Calculated properties

According to r2SCAN+rVV10, one NH3 molecule in amorphous SiO_x (x = 1.75) in a supercell of composition Si40O70 (guest stationary in the most stable position of one cell, its centre 2.49 Å from the nearest atom of the empty glass, nearest guest–host pair H–O at 2.21 Å) (remark: the glass is a bond-switching model) has a harmonic wavenumber ν̃ of the highest-frequency guest mode in a rigid glass matrix of 3550 cm⁻¹, an ω_harm of the guest (2nd highest mode, fixed host) of 3520 cm⁻¹, a 3rd highest harmonic vibrational wavenumber of the guest in the rigid glass of 3420 cm⁻¹, a rigid-host harmonic frequency ω of guest mode 4 (in descending order of frequency) of 1630 cm⁻¹, a rigid-host harmonic frequency ω of guest mode 5 (in descending order of frequency) of 1620 cm⁻¹ and a rigid-host harmonic frequency ω of guest mode 6 (in descending order of frequency) of 1210 cm⁻¹.
At the ωB97X-D3(BJ) level, the transition structure for formation of WO2ClI and SiH2ClI via gas-phase ligand exchange of WO2Cl2 with SiH2I2 (reaction path with 2S+1 = 1) shows a forming Si–Cl bond length of 2.31 Å and a BO_Mayer(Si–Cl) of the forming bond of 0.69.
According to HSE06-D3(BJ)//r2SCAN+rVV10, a neutral N atom on As's site in GaAs(110) clean surface (lateral cell area of 1.35 nm²) (remark: r2SCAN+rVV10 missed its lab check) has a segregation energy from the sixth atomic layer to the top atomic layer, negative if favourable of -0.41 eV, an energy change on moving the atom from the sixth layer to the second layer of -0.38 eV, a subsurface segregation energy from layer 6 to layer 3, negative if favored of 0.07 eV and a segregation energy from the sixth to the fourth atomic layer, negative if favourable of -0.05 eV.
At the r2SCAN+rVV10 level, the reaction GeH4(g) + NH2* → NH(GeH3)* + H2(g) (exchange with a surface group; the two bonds swap partners) at a surface In atom on otherwise clean (10-10)-oriented InN surface (H* on an N next to the site, 1.61 nm² cell) (remark: the surface rearranged as it relaxed) shows a Ge-N internuclear distance across the new bond in the optimized product structure of 1.80 Å.
According to harmonic transition-state theory on rev-vdW-DF2, the reaction Mo(CH2CHCH2)Cp(CO)2* + O* → Mo(CH2CHCH2)(CO)2* + cyclo[CH(O)CHCHCHCH]* on Mo(321) (remark: this method missed its lab check on barriers; an adsorbate's ring lies on the surface, and has nearly left its metal; the barrier may be far too high, as the path may not begin at the reactant's lowest pose; only an estimate, as no saddle converged) has a log10 of the site-normalized forward rate constant in s⁻¹ at unit coverages, 200 °C of -12.6, a log10 of the site-normalized forward rate constant in s⁻¹ at unit coverages, 300 °C of -8.2 and a log10 of the site-normalized forward rate constant in s⁻¹ at unit coverages, 400 °C of -5.1.
According to r2SCAN ΔSCF on r2SCAN+rVV10 geometries, a C atom (in CH3; bonded to 3 H, and to Al of the surface) of reacted AlMe2(OiPr) (split into C4H10AlO (on Al and N) and CH3 (on Al)) on clean (10-10)-oriented AlN surface (at a coverage of 0.59/nm²) (remark: its lab check passed, but had no case like this; other products may be lower) has an EB(C 1s) (adsorbate-free surface E_vac = 0, calibrated to one experimental line) of 287.69 eV.
At the optB88-vdW on rev-vdW-DF2 geometries level, an ordered monolayer of the carboxylic acid C13H23F3O2 (R-COOH → RCOO* + ½ H2, R = 12,12,12-trifluorododecyl) on bare Ta(110) (3.26 molecules per nm², 1 per cell) (remark: not checked against measurements; noisy by about 0.05 eV) shows a substrate work function before coating of 4.98 eV.
According to r²SCAN, an H atom (of a hydroxyl; nearest O at 0.971 and 2.44 Å; its O has Ga at 1.89 Å (which has 4 O), Ga at 2.11 Å (5 O)) at interstitial H (charge +1; as a hydroxyl; nearest metals Ga at 2.4 Å, Ga at 2.5 Å, Ga at 3.2 Å, Ga at 3.2 Å and In at 3.5 Å) in a-In–Ga–Zn–O with cation ratio In:Ga:Zn = 2:3:1 (remark: such values missed their lab check, which had only other elements; a learned potential made the glass; includes a lasting rearrangement of the glass) has a ²H quadrupolar coupling constant (C_Q) of 0.283 MHz and an EFG asymmetry parameter η of 0.04.
At the r²SCAN level, a Zn atom (bonded to 4 O; 2.20 Å from the defect) at interstitial H (charge -1; as a hydroxyl; nearest metals Zn at 2.2 Å, Zn at 2.4 Å, Ga at 2.4 Å, Zn at 2.7 Å and Zn at 2.8 Å) in a-In–Ga–Zn–O with cation ratio In:Ga:Zn = 1:3:6 (remark: such values missed their lab check; a learned potential made the glass; metals trap two of the electrons, and in HSE06 such forms are almost never as stable as charge +1; includes a lasting rearrangement of the glass; the sign means little, as η is near 1) shows a QCC C_Q for Zn-67 of -17.9 MHz and an EFG asymmetry parameter η of 0.96.
According to LAK on r2SCAN geometries, the 14 Ga atoms in amorphous In-Ga-Zn oxide (In:Ga:Zn = 3:1:1) (defect-free, quenched sample 8) (remark: such values missed their lab check; a learned potential made the glass) has a mean absolute C_Q(⁷¹Ga) (all sites) of 15.5 MHz, an average absolute ⁷¹Ga NQCC (C_Q) across the 8 sites bonded to 4 O atoms of 14.3 MHz and an average absolute ⁷¹Ga NQCC (C_Q) across the 5 sites bonded to 5 O atoms of 16.9 MHz.
At the PBEsol ΔSCF on r2SCAN+rVV10 geometries level, a surface O atom (bonded to 3 Al, and to Ti of the adsorbate; level with the adsorbate-free surface's top heavy atom; O-Al 1.83 to 2.09 Å, O-adsorbate Ti 1.98 Å; one of 2 alike) beside intact adsorbed TiI4 on bare, unpassivated (0001) surface of the α polymorph of Al2O3 (at a coverage of 0.73/nm²) (remark: its lab check passed, but had no case like this; partly dissociated, with a bond stretched by over 18%; at best metastable, as a reacted form is lower) shows an EB(O 1s) (adsorbate-free surface E_vac = 0, calibrated to one experimental line) of 536.26 eV and an O 1s binding energy shift relative to the substrate peak of 0.79 eV.
At the r2SCAN+rVV10//rev-vdW-DF2 level, HCOOH* → COOH* + H* on Ru(0001) already carrying 2.9 × 10¹⁴ PF3/cm² (lateral cell area: 1.02 nm²) (remark: the same calculation in rev-vdW-DF2 missed its lab check on clean surfaces' barriers; any barrier to entering the layer is left out) shows a TS energy vs. gas-phase reactant of -0.92 eV.